{"compound": "m-HfO2", "system": "Li incorporated on the Hf sublattice, charge -2, spin 1/2, about C1 symmetry, nucleus: Hf with 7 O at 2.03 to 2.22 Å, 2.14 Å from the atom with the most spin", "method": "hybrid DFT (HSE06)", "remark": "this charge is never the stable one; the isotropic part lacks core polarization", "isotropic ¹⁷⁷Hf hyperfine coupling a [MHz]": -21.4, "axial ¹⁷⁷Hf hyperfine coupling b (A∥ = a + 2b) [MHz]": -0.91}